{"compound": "C", "space_group": "Fd-3m, No. 227", "system": "substitutional nickel (NiC), charge -1, spin 3/2, about Td symmetry, nucleus: C with 4 C at 1.52 to 1.55 Å, 3.92 Å from the atom with the most spin, mean of 12 alike", "method": "DD-PBE0 on HSE06 geometries", "isotropic ¹³C hyperfine coupling a [MHz]": 8.18, "axial ¹³C hyperfine coupling b (A∥ = a + 2b) [MHz]": 1.05, "net spin on the atom (in its Voronoi cell) [electrons]": 0.022}
{"compound": "4H-SiC", "system": "substitutional germanium impurity at the silicon site paired with a substitutional boron impurity at the silicon site (GeSi–BSi), 4H polytype, charge 0, spin 1/2, on the hexagonal site of Si and the hexagonal site of Si, about C1 symmetry, nucleus: C with 4 Si at 1.88 to 1.89 Å, 2.96 Å from the atom with the most spin", "method": "PBEsol on HSE06 geometries", "isotropic ¹³C hyperfine coupling a [MHz]": 9.52, "axial ¹³C hyperfine coupling b (A∥ = a + 2b) [MHz]": 4.98, "net spin on the atom (in its Voronoi cell) [electrons]": 0.046}